Calculated properties

Formula, System, Functional, Effective CN of N, Mean bond length of nitrogen atoms [Å]
"Nb/N co-substituted tetragonal ZrO2 of space group P42/nmc, with Nb on 6.25% of cation sites and N on 3.12% of anion sites", "fully relaxed, single Zr30Nb2O62N2 SQS", r²SCAN+rVV10, 2.5, 2.021